Computed values

Ge3S2Te [I4/mmm] was studied in r2SCAN+rVV10, where its E_form equals -0.09 eV per atom.
Ni4GeSi3 [R3] was studied in RPBE, where its atomic volume equals 12.3 A^3/atom.